Computed values

formula  space group  functional  remark  excess enthalpy over a mechanical mixture of Pmm2 Ga4P3As and Pmm2 Ga4N3As [meV/atom]
Ga4P2NAs  Pm  r2SCAN  doubtful: it includes the strain energy of another functional's geometry  76.62